First-principles data

Q: What does r2SCAN give for a (1110) slab of ordered Cd0.2Zn0.8O [I-4m2] (terminated by CdZn4O5 over CdZn4O5, from the bulk band edges)?
A: The ionization energy is 5.95 eV.